{"compound": "HfSi5C6", "space_group": "R3", "system": "(0001) biaxial strain, ε = -3%", "method": "r2SCAN+D3(BJ)", "average high-frequency dielectric constant": 7.879, "isotropically averaged refractive index n(λ → ∞)": 2.807, "birefringence (ne − no)": 0.083}
{"compound": "CdZn3S4", "space_group": "Amm2", "method": "GGA-PBEsol", "average high-frequency dielectric constant": 6.199, "isotropically averaged refractive index n(λ → ∞)": 2.490}
{"compound": "PtMgBaO3", "space_group": "C2/m", "method": "GGA-PBEsol", "remark": "doubtful", "average high-frequency dielectric constant": 6.410, "average κL at 300 K [W m⁻¹ K⁻¹]": 3.330, "direction-averaged lattice contribution to the thermal conductivity at 300 K with every element isotopically pure [W m⁻¹ K⁻¹]": 3.339, "isotropically averaged refractive index n(λ → ∞)": 2.532}
{"compound": "AlAuS2", "space_group": "C2/c", "system": "(001) biaxial strain, ε = -0.75%", "method": "GGA-PBEsol", "remark": "doubtful", "average high-frequency dielectric constant": 9.153, "isotropically averaged refractive index n(λ → ∞)": 3.025}
{"compound": "SrNb2O6", "space_group": "C2/m", "method": "r2SCAN+D3(BJ)-ATM", "average high-frequency dielectric constant": 3.865, "isotropically averaged refractive index n(λ → ∞)": 1.966}
{"compound": "HfCu2MgTe4", "space_group": "I-42m", "system": "(001) biaxial strain, ε = -2%", "method": "GGA-PBEsol", "remark": "doubtful", "average high-frequency dielectric constant": 10.47, "isotropically averaged refractive index n(λ → ∞)": 3.235}
{"compound": "LiCsGeF6", "space_group": "P312", "method": "AK13", "average high-frequency dielectric constant": 1.823, "isotropically averaged refractive index n(λ → ∞)": 1.350, "birefringence (ne − no)": 0.011}
{"compound": "RhBaO6I", "space_group": "P312", "method": "AM05", "average high-frequency dielectric constant": 4.956, "isotropically averaged refractive index n(λ → ∞)": 2.226, "birefringence (ne − no)": -0.566}